Computed values

Calculations on SnO2 (P42/mnm) doped on the Sn site at an atomic ratio Mo/(Mo + Sn) = 2.08% (5.7×10²⁰ cm⁻³) (periodic charge-neutral doping, pristine r2SCAN lattice constants, SOC not included) with TASK on r²SCAN geometries (remark: not checked against measurements) yield a v_doped/v_undoped (conduction band velocity, supercell folding corrected, at the filling level for one electron per dopant) of 0.98, a conduction-band spectral weight after unfolding, at the energy one electron per impurity atom would reach of 97 %, a Mo character of the conduction band at the Fermi level corresponding to one electron per dopant of 0.3 % and a projected weight of the undoped conduction band on the atom to be replaced, at the level one electron per dopant would reach of 1.2 %.
Calculations on Se-site-doped 2H-MoSe2 (P63/mmc) with an atomic ratio As/(Se + As) of 1% (3.2×10²⁰ cm⁻³) (bulk layered host at its undoped r2SCAN+rVV10 lattice constants, regularly spaced neutral dopants, without spin-orbit effects) with TASK on r²SCAN+rVV10 geometries (remark: not checked against measurements) yield a relative band velocity at E_F (doped/undoped, with the dopant-array band-folding correction) of 0.95, a spectral weight of the unfolded band at the Fermi surface of 80 %, an As band character at E_F of 3.5 % and a projected weight of the undoped band on the atom to be replaced, at the Fermi surface of 0.3 %.
Calculations on SnO2 (P42/mnm) with Br on 2.08% of the O sites (1.1×10²¹ cm⁻³) (periodic array of neutral dopants, at the undoped r2SCAN lattice, site symmetry m, no spin-orbit coupling) with DFT (r2SCAN) (remark: not checked against measurements; another form is close in energy, and other methods may prefer it) yield a relative band velocity at E_F (doped/undoped, with the dopant-array band-folding correction) of 1, a spectral weight of the unfolded band at the Fermi surface of 95 %, a Br band character at E_F of 1.7 % and a projected weight of the undoped band on the atom to be replaced, at the Fermi surface of 1.0 %.
Calculations on InGaZnO4:Sc (R3m, 25% substitution on the Zn site, [Sc] = 3.1×10²¹ cm⁻³) (Ga/Zn layer-ordered crystal, periodic neutral dopants, pristine r2SCAN cell, no SOC) with HSE06 on r²SCAN geometries (remark: not checked against measurements) yield a relative band velocity at E_F (doped/undoped, with the dopant-array band-folding correction) of 1.04, a spectral weight of the unfolded band at the Fermi surface of 97 %, a Sc band character at E_F of 1.3 % and a projected weight of the undoped band on the atom to be replaced, at the Fermi surface of 2.0 %.
With TASK on r²SCAN geometries, we obtain for Te-doped InP (F-43m, 7.3×10²⁰ cm⁻³, 3.7% of P sites substituted) (ordered neutral dopants, r2SCAN+rVV10 lattice parameters of the pristine host, spin-orbit coupling neglected) (remark: not checked against measurements) a relative band velocity at E_F (doped/undoped, with the dopant-array band-folding correction) of 1.01, a spectral weight of the unfolded band at the Fermi surface of 98 %, a Te band character at E_F of 1.5 % and a projected weight of the undoped band on the atom to be replaced, at the Fermi surface of 1.6 %.
With DFT (r2SCAN), we obtain for ZnO (P63mc) with B on 6.25% of the Zn sites (2.6×10²¹ cm⁻³) (periodic array of neutral dopants, at the undoped r2SCAN lattice, no spin-orbit coupling) (remark: not checked against measurements; the mass is rough, as the band is strongly mixed) a relative band velocity at E_F (doped/undoped, with the dopant-array band-folding correction) of 0.84.
Calculations on Sb-doped SiGe (F-43m, 7.3×10²⁰ cm⁻³, 3.12% of Ge sites substituted) (periodically doped ordered alloy, neutral impurities, r2SCAN cell parameters from before doping, excluding SOC) with LAK on r²SCAN geometries (remark: not checked against measurements) yield a relative band velocity at E_F (doped/undoped, with the dopant-array band-folding correction) of 1, a spectral weight of the unfolded band at the Fermi surface of 93 %, a Sb band character at E_F of 5.7 % and a projected weight of the undoped band on the atom to be replaced, at the Fermi surface of 1.7 %.
With DFT (r2SCAN), we obtain for tetragonal SnO2 (P42/mnm) with 4.17% of the Sn atoms replaced by As (1.1×10²¹ cm⁻³) (periodic charge-neutral doping, pristine r2SCAN lattice constants, SOC not included) (remark: not checked against measurements; the mass is rough, as the band is strongly mixed) a relative band velocity at E_F (doped/undoped, with the dopant-array band-folding correction) of 0.94.
Calculations on InGaZnO4 (R3m) with B on 25% of the Ga sites (3.1×10²¹ cm⁻³) (crystal with Ga and Zn in separate layers, periodic array of neutral dopants, at the undoped r2SCAN lattice, site symmetry 3m, no spin-orbit coupling) with LAK on r²SCAN geometries (remark: not checked against measurements) yield a v_doped/v_undoped (conduction band velocity, supercell folding corrected, at the filling level for one electron per dopant) of 0.85, a conduction-band spectral weight after unfolding, at the energy one electron per impurity atom would reach of 51 %, a B character of the conduction band at the Fermi level corresponding to one electron per dopant of 3.0 % and a projected weight of the undoped conduction band on the atom to be replaced, at the level one electron per dopant would reach of 4.5 %.
Calculations on GaAs (F-43m) with Zn on 3.12% of the Ga sites (6.9×10²⁰ cm⁻³) (periodic array of neutral dopants, at the undoped r2SCAN lattice, no spin-orbit coupling) with DFT (r2SCAN) (remark: not checked against measurements) yield a relative band velocity at E_F (doped/undoped, with the dopant-array band-folding correction) of 0.99, a spectral weight of the unfolded band at the Fermi surface of 96 %, a Zn band character at E_F of 2.2 % and a projected weight of the undoped band on the atom to be replaced, at the Fermi surface of 0.9 %.
Calculations on Si (Fd-3m) with Al on 3.12% of the Si sites (1.5×10²¹ cm⁻³) (periodic array of neutral dopants, at the undoped r2SCAN lattice, no spin-orbit coupling) with TASK on r²SCAN geometries (remark: not checked against measurements) yield a relative band velocity at E_F (doped/undoped, with the dopant-array band-folding correction) of 0.98, a spectral weight of the unfolded band at the Fermi surface of 79 %, an Al band character at E_F of 6.3 % and a projected weight of the undoped band on the atom to be replaced, at the Fermi surface of 3.1 %.
Calculations on InGaZnO4:Nb (R3m, 25% substitution on the Zn site, [Nb] = 3.1×10²¹ cm⁻³) (Ga/Zn layer-ordered crystal, periodic neutral dopants, pristine r2SCAN cell, no SOC) with HSE06 on r²SCAN geometries (remark: not checked against measurements) yield a relative band velocity at E_F (doped/undoped, with the dopant-array band-folding correction) of 1.04, a spectral weight of the unfolded band at the Fermi surface of 96 %, a Nb band character at E_F of 1.4 % and a projected weight of the undoped band on the atom to be replaced, at the Fermi surface of 2.0 %.